(11-20) Au1 In2 Ni1 Pd1 surface (#156), film thickness 8.7 Å by PBEsol → γ<sub>surf</sub> 1.12 J/m^2
(110) Cr1 Mo3 Nb4 surface (#123), film thickness 4.5 Å by PBEsol → density of states N(E) averaged over approximately E<sub>F</sub> ± 0.2 eV 1.405 states/eV per atom, electron spin polarization in an energy window around E<sub>F</sub> -2.91 %, highest spin moment of any atom 1.320 μ_B
Bi1 Sb3 Se1 Te5 (#8), free-standing 2D crystal, 1L by r2SCAN+D4 (remark: doubtful) → ionization energy 5.13 eV
Fe1 Ge2 Ru1 Sr1 (#119) by PBEsol → mean atomic volume 18.0 Å^3/atom
Cu1 O8 Pd4 (#160) by r2SCAN → calculated electronic band gap 0.00 eV
Mo1 Nb1 Ta6 (#65), Nb<sub>Mo</sub> (q = 0) center, calculated in a cell of 32 atoms by TM → density of states N(E) averaged over approximately E<sub>F</sub> ± 0.4 eV 1.267 states/eV per atom
B1 Mo4 Si1 (#124) by PBEsol → mean atomic volume 13.1 Å^3/atom
PtOF2 (Pca21), sheet, 1 layer by SevenNet-l3i5+D3(BJ) (machine-learned potential) → ΔH<sub>f</sub> -0.92 eV per atom
B1 Cu1 Ir1 (#43), Ir<sub>B</sub> (q = 0) center, calculated in a cell of 24 atoms by HSE06 → density of states N(E) averaged over approximately E<sub>F</sub> ± 0.4 eV 0.283 states/eV per atom
Y2Sc3GaN6 (C2/m) by PBEsol → shear modulus (VRH average) 126.0 GPa, modulus of elasticity (Hill average) 309.5 GPa, Poisson's ratio (Hill) 0.228
Fe3Co7 (P-6m2) by r2SCAN → density of states N(E) averaged over approximately E<sub>F</sub> ± 0.4 eV 0.981 states/eV per atom, electron spin polarization in an energy window around E<sub>F</sub> -73.19 %, highest spin moment of any atom 2.555 μ_B
Hg1 S2 Te3 Zn4 (#8), V<sub>S</sub> (q = 0) center (next to 4 Zn), 30-atom simulation cell, with respect to the elemental phases by r2SCAN → formation enthalpy 3.70 eV
Na4TlI5 (Immm), Pb substituting for Na (site 1 of 2), 1 in 12 by r2SCAN+rVV10 → total spin moment per cell 1 μ_B, highest spin moment of any atom 0.415 μ_B
(11-20) La1 Mg1 Ni2 Si2 surface (#164), film thickness 8.2 Å by PBEsol → density of states N(E) averaged over approximately E<sub>F</sub> ± 0.2 eV 0.774 states/eV per atom
HfZr3C2N2 (Pmm2), Ti substituting for Zr (site 3 of 3), 1 in 12 by r2SCAN → density of states N(E) averaged over approximately E<sub>F</sub> ± 0.4 eV 0.231 states/eV per atom
(11-20) Ga6 Hf10 N1 surface (#162), film thickness 7.9 Å by r2SCAN → density of states N(E) averaged over approximately E<sub>F</sub> ± 0.2 eV 0.817 states/eV per atom
C2 Nb1 Sc1 (#194) by HSE03 → calculated electronic band gap 0.00 eV
Au2 Mg8 Pd1 (#71), Li<sub>Mg</sub> center (next to 2 Au, 8 Mg and 2 Pd), sublattice concentration 1/32 by r2SCAN → substitutional energy -0.14 eV
MnGa2O4 (C2/m), (010) surface, 6.0 Å film by HSE06 (remark: not the ground state) → electron affinity 3.25 eV
N4 Ta1 Ti4 (#87) by HISS → density of states N(E) averaged over approximately E<sub>F</sub> ± 0.2 eV 0.266 states/eV per atom
Bi3 Se3 Te1 (#11), Sb<sub>Bi</sub> center (next to 4 Se and 2 Te), sublattice concentration 1/12 by PBEsol → substitutional energy 0.22 eV
Fe5 Ni2 Pd2 Pt1 (#99), Co<sub>Fe</sub> center (next to 4 Fe, 4 Ni and 4 Pd), 20% Co doping by PBEsol → cell parameter a 2.610 Å, cell parameter along the c axis 17.99 Å, average distance from the dopant site to its 12 nearest neighbors 2.559 Å, volume change per atom -0.624 %
Al3 As2 In1 Sb2 (#8) by HSE06 → electron effective mass 0.17 m₀
ScMnFe4 (F-43m), Ru substituting for Fe, 1 in 16 by LDA → density of states N(E) averaged over approximately E<sub>F</sub> ± 0.4 eV 1.212 states/eV per atom, electron spin polarization in an energy window around E<sub>F</sub> 15.28 %, total spin moment per cell 39.07 μ_B, highest spin moment of any atom 3.294 μ_B